Computed values

Compound; Symmetry; Case; Functional; Remark; Result
ScNbGe (scandium niobium germanide); -; (001)-cut slab, around 7 Å in thickness, indices relative to the ordered structure's axes, outermost Sc exchanged for As; PBEsol+DMFT; -; "largest paramagnetic-state d-shell local moment at long times 0.048 μB; max. d-shell μ_inst 1.677 μB; m*/m_band 1.057"
InGa4P5; R3m; (11-20) surface, 3.9 Å film; DFT (LDA); doubtful: it includes the strain energy of another functional's geometry; surface energy σ 0.77 J/m²
Fe4Pd5 intermetallic; I4/mmm; point defect Cr_Fe, 1 out of 12; DFT (PBEsol); -; "average DOS within approximately ±0.4 eV of the Fermi level 1.033 states/eV per atom; spin polarization near the Fermi level -33.34 %; net spin magnetic moment per cell 38.95 μB; largest on-site spin moment 3.024 μB"
Ir3Co intermetallic; P-6m2; point defect Al_Co, 1 out of 9; vdW-DF2; doubtful: it includes the strain energy of another functional's geometry; ΔE_sub -1.60 eV
CdCu2GeSSe3; Cm; -; hybrid DFT (HSE06); -; "lowest photon energy hν with α ≥ 10 μm⁻¹ 2.045 eV; R at 589 nm 30.62 %; refractive index at 589 nm 3.379; k at 589 nm 0.552; refractive index at 193 nm 2.245; k at 193 nm 1.809"
Rh2Pt; I4/mmm; (100) surface, 5.4 Å film; DFT (r2SCAN); -; "avg. NN distance rNN 2.575 Å; film thickness t from the outermost nuclear positions 3.887 Å; smallest interatomic separation 2.552 Å"
Al6Cu3LiNi2Y6; P-6; -; DFT (PBEsol); -; "volumetric mass density 5.021 g/cm^3; avg. NN distance rNN 2.693 Å; a-axis lattice constant 6.932 Å; unit-cell parameter c 8.027 Å; average bond length from Cu to its 9 closest atoms 2.833 Å; average bond length from Li to its 9 closest atoms 2.901 Å"
Mg2SeTe; R3m; (11-20) face, film thickness 15.3 Å; hybrid DFT (HSE06); -; "avg. NN distance rNN 2.602 Å; film thickness t from the outermost nuclear positions 13.92 Å; smallest interatomic separation 2.490 Å"
Pt4S5Te3; Pm; nanosheet, 2 ML; r2SCAN+D3(BJ); -; average DOS within approximately ±0.2 eV of the Fermi level 0.128 states/eV per atom
Al; -; (001) film, about 12 Å thick, with Nb for the outermost Al; DFT (PBEsol); -; "avg. NN distance rNN 2.810 Å; vertical height h between the lowest and highest atoms 10.15 Å; shortest interatomic distance between a substituted site and the remainder of the film 2.795 Å"
AsGa2N; R3m; point defect V_Ga⁰ (4-fold site), 28-atom cell, chemical potentials of the pure elements; DFT (r2SCAN); -; defect formation energy 1.05 eV
Cs3NaAu2As2; Pm; -; PBE0; -; calculated band gap Eg 1.90 eV
LaPdGa2Si (lanthanum palladium gallium silicide); Imm2; -; DFT (PBEsol); -; bulk modulus B0 106 GPa
Ca2Mg3Ag intermetallic; P63/mmc; point defect Pb_Ag, 1 out of 6; DFT (PBEsol); -; ΔE_sub -0.51 eV
La5Ag2Sb (lanthanum silver antimonide); I4/mcm; point defect Mg_Ag, 1 out of 8; hybrid DFT (HSE06); -; ΔE_sub 0.49 eV
In3Al5N8 (indium aluminum nitride); Cm; point defect Pb_Al (site 4 of 5), 1 out of 10; HLE17; doubtful: the moment doesn't fit the electron count, so bands are partly filled on this k-mesh; "net spin magnetic moment per cell 0.883 μB; largest on-site spin moment 0.214 μB"
Ni2CuAl4 intermetallic; R3m; (11-20) face, film thickness 5.5 Å; hybrid DFT (HSE06); doubtful: the k-mesh, or the interpolation on it, may be too coarse; average DOS within approximately ±0.2 eV of the Fermi level 0.344 states/eV per atom
Cs2TlAs (cesium thallium arsenide); P21/m; -; PET-OMat-S (machine-learned potential); -; bulk modulus B0 9 GPa
Ni9Zn2Sb (nickel zinc antimonide); P4/mmm; point defect Pb_Sb, 1 out of 4; optPBE-vdW; -; "average DOS within approximately ±0.4 eV of the Fermi level 1.070 states/eV per atom; spin polarization near the Fermi level -27.41 %; net spin magnetic moment per cell 9.358 μB; largest on-site spin moment 0.402 μB"
AsCu2La2P; C2/m; -; DFT (r2SCAN); -; ΔEf -1.11 eV per atom
GdOs2; P63/mmc; (10-10) surface, 9.1 Å film; DFT (PBEsol); -; surface energy σ 2.26 J/m²
MgTi2C (magnesium titanium carbide); R-3m; (11-20) face, film thickness 9.2 Å; DFT (r2SCAN); -; "avg. NN distance rNN 2.296 Å; film thickness t from the outermost nuclear positions 7.643 Å; smallest interatomic separation 1.960 Å"
Ti2NbAl9 intermetallic; Immm; point defect N_i⁰, calculated in a cell of 36 atoms; HSEsol; -; average DOS within approximately ±0.4 eV of the Fermi level 0.240 states/eV per atom
AuCoF6 (gold cobalt fluoride); P-1; nanosheet, 3 ML; rMS-RPBEl; -; conduction band minimum below the vacuum level 7.17 eV
Yb2MnS4 (ytterbium manganese sulfide); I41/amd; point defect P_S, 1 out of 16; DFT (PBEsol); -; "a-axis lattice constant 7.612 Å; unit-cell parameter c 10.78 Å; avg. dopant–NN distance 2.276 Å; volume change per atom -0.325 %"
AsBaO6V; P312; (11-20) face, film thickness 7.5 Å; DFT (r2SCAN); -; IP 7.28 eV
Ni (nickel); -; (110) face, film thickness 7.3 Å; DFT (r2SCAN); -; "average DOS within approximately ±0.2 eV of the Fermi level 1.025 states/eV per atom; spin polarization near the Fermi level -72.94 %; largest on-site spin moment 0.857 μB"
Ti5Si; R32; neutral N interstitial, 24-atom cell; r2SCAN-L; -; average DOS within approximately ±0.4 eV of the Fermi level 0.978 states/eV per atom
V10Co intermetallic; C2/m; (100) face, film thickness 10.4 Å; hybrid DFT (HSE06); -; calculated band gap Eg 0.00 eV
InAu2Sb (indium gold antimonide); P4/mmm; (110) face, film thickness 8.4 Å; rev-vdW-DF2; doubtful: it includes the strain energy of another functional's geometry; surface energy σ 0.52 J/m²
geikielite (magnesium titanium trioxide); -; point defect Sn_Ti, 1 out of 8; hybrid DFT (HSE06); -; "a-axis lattice constant 5.071 Å; unit-cell parameter c 13.90 Å; doped-site bond distance d_avg, averaged over the 6 nearest neighbours 2.058 Å; volume change per atom 1.399 %"
ZrPd2Cu intermetallic; I4/mmm; -; DFT (r2SCAN); -; ΔEf -0.62 eV per atom